Simulation summary

Within rMS-RPBEl, the point defect Pb(Mg) in Mg-Pd-Sn compound Mg2Pd3Sn3 in P63/mcm, No. 193 (1 in 8) is found to have a density of states N(E) averaged over approximately EF ± 0.4 eV of 0.347 states/eV per atom.
Within HISS, the scandium bismuth oxide Sc6BiO12 in R-3, No. 148 is found to have a density of states N(E) averaged over approximately EF ± 0.4 eV of 0.430 states/eV per atom.
Within r2SCAN+rVV10, the point defect Sb(Ga) in β-GaS (1 in 16) is found to have a unit-cell edge length a of 3.593 angstrom, a lattice constant c of 15.78 angstrom, a mean distance between the dopant and its 4 nearest neighbours of 2.662 angstrom and a relative change in volume per atom of 2.421 %.
The point defect Ti(Hf) in Ca-Hf-Pd compound Ca3HfPd4 in P4/mmm, No. 123 (1 in 4) was studied in r2SCAN, where its density of states N(E) averaged over approximately EF ± 0.4 eV equals 0.495 states/eV per atom.
B2CS (110) in I-42d, No. 122 (8.8 Å film) was studied in PBEsol, where its electron affinity (EA) equals 4.34 eV.
The point defect V(Ba)^0 (next to 3 Ir and 3 Zn) in Ba-Ir-Cu-Zn compound Ba4IrCuZn2 in P-6m2, No. 187 (32-atom cell, from the pure elements) was studied in r2SCAN (remark: doubtful), where its formation energy equals 2.20 eV.
The point defect Cl(O) in lithium uranium oxide Li6UO6 in R-3m, No. 166 (1 in 24) was studied in HSE06, where its theoretical E_gap (HOMO-LUMO) equals 1.927 eV, its net spin magnetization integrated over the cell equals 1 μ_B and its largest local magnetic moment (spin contribution) equals 1.079 μ_B.
Within PBEsol, the Fe-Co-Ni-Sn compound Fe4CoNiSn6 in Immm, No. 71 is found to have a calculated density of 8.671 g/cm³, a mean NN distance of 2.568 angstrom, a unit-cell edge length a of 5.129 angstrom, a cell length b of 8.561 angstrom, a lattice constant c of 9.188 angstrom and an average nearest-neighbor distance around Co (CN = 10) of 2.617 angstrom.